Calculated properties

* trigonal Al$_{2}$PAs(11-20) surface (space group P3m1, no. 156), slab thickness = 3.9 Å: DFT-PBE (remark: doubtful: it includes the strain energy of another functional's geometry) surface energy 0.6 J/m2